Simulation summary

trigonal BCRe<sub>2</sub> (P-3m1, #164) by DFT-PBEsol → density 16.27 g/cm^3, decomposition energy ΔE<sub>d</sub> (compound minus competing phases) 29 meV/atom, total density of states (TDOS) at E<sub>F</sub> 0.26 per eV per atom
trigonal lithium silver bromide LiAg<sub>5</sub>Br<sub>6</sub> (P3m1, #156), without spin polarization by r2SCAN+D4 → density 5.20 g/cm^3
cubic intermetallic FeNiAl<sub>2</sub> (Fm-3m, #225) by DFT-r2SCAN → density 5.91 g/cm^3, crystal binding energy relative to isolated atoms 4.57 eV per atom, total density of states (TDOS) at E<sub>F</sub> 0.307 per eV per atom
ZrAl2Sn (I4/mmm) by DFT-r2SCAN → density 5.72 g/cm^3, decomposition energy ΔE<sub>d</sub> (compound minus competing phases) 115 meV/atom, crystal binding energy relative to isolated atoms 4.38 eV per atom, total density of states (TDOS) at E<sub>F</sub> 0.32 per eV per atom
rhombohedral intermetallic IrAg<sub>12</sub>Au<sub>7</sub>Zn<sub>8</sub> (R3m, #160) by DFT-r2SCAN → density 12.26 g/cm^3, decomposition energy ΔE<sub>d</sub> (compound minus competing phases) 119 meV/atom, crystal binding energy relative to isolated atoms 2.79 eV per atom, total density of states (TDOS) at E<sub>F</sub> 0.28 per eV per atom
cubic Mg<sub>8</sub>STe<sub>7</sub> (P-43m, #215) by HSEsol → density 3.67 g/cm^3, decomposition energy ΔE<sub>d</sub> (compound minus competing phases) 27 meV/atom
ThSe (I41md) by r2SCAN+rVV10 → density 9.55 g/cm^3, decomposition energy ΔE<sub>d</sub> (compound minus competing phases) 127 meV/atom, crystal binding energy relative to isolated atoms 6.15 eV per atom, total density of states (TDOS) at E<sub>F</sub> 0.53 per eV per atom; vs lab value: ThSe (NaCl type, Fm-3m): density = 10.18 g/cm³ (X-ray density, X-ray diffraction)
Nb2Fe2CoSi (Cmcm) by DFT-r2SCAN → density 7.95 g/cm^3, decomposition energy ΔE<sub>d</sub> (compound minus competing phases) 54 meV/atom, crystal binding energy relative to isolated atoms 5.62 eV per atom, total density of states (TDOS) at E<sub>F</sub> 0.81 per eV per atom
rhombohedral AlSbTeZn (R3m, #160) by r2SCAN+rVV10 → density 4.95 g/cm^3, decomposition energy ΔE<sub>d</sub> (compound minus competing phases) 9 meV/atom, crystal binding energy relative to isolated atoms 3.06 eV per atom
orthorhombic barium iridium germanide BaIrGe<sub>3</sub> (Cmcm, #63) by DFT-r2SCAN → density 8.33 g/cm^3, decomposition energy ΔE<sub>d</sub> (compound minus competing phases) -30 meV/atom, crystal binding energy relative to isolated atoms 4.73 eV per atom, total density of states (TDOS) at E<sub>F</sub> 0.33 per eV per atom
rhombohedral copper lead tin antimonide Cu<sub>27</sub>Pb<sub>2</sub>Sn<sub>24</sub>Sb<sub>4</sub> (R-3m, #166) by DFT-r2SCAN → density 8.22 g/cm^3, decomposition energy ΔE<sub>d</sub> (compound minus competing phases) 25 meV/atom, crystal binding energy relative to isolated atoms 3.48 eV per atom, total density of states (TDOS) at E<sub>F</sub> 0.35 per eV per atom
orthorhombic lutetium beryllium aluminum oxide LuBeAlO<sub>4</sub> (Pnma, #62) by DFT-r2SCAN → density 6.46 g/cm^3, decomposition energy ΔE<sub>d</sub> (compound minus competing phases) 31 meV/atom, crystal binding energy relative to isolated atoms 6.70 eV per atom
tetragonal Al<sub>2</sub>CS (I-42d, #122) by DFT-r2SCAN → density 2.67 g/cm^3, decomposition energy ΔE<sub>d</sub> (compound minus competing phases) -23 meV/atom, crystal binding energy relative to isolated atoms 5.16 eV per atom
tetragonal Ga<sub>2</sub>HfO<sub>12</sub>Sr<sub>4</sub>W (P4/m, #83) by DFT-r2SCAN → density 6.99 g/cm^3, crystal binding energy relative to isolated atoms 6.02 eV per atom
rhombohedral calcium vanadium oxide CaVO<sub>2</sub> (R-3m, #166) by r2SCAN+U → density 4.40 g/cm^3, decomposition energy ΔE<sub>d</sub> (compound minus competing phases) 26 meV/atom
monoclinic lithium copper oxide Li<sub>5</sub>CuO<sub>4</sub> (C2/m, #12) by DFT-r2SCAN → density 2.87 g/cm^3, decomposition energy ΔE<sub>d</sub> (compound minus competing phases) 7 meV/atom, crystal binding energy relative to isolated atoms 4.04 eV per atom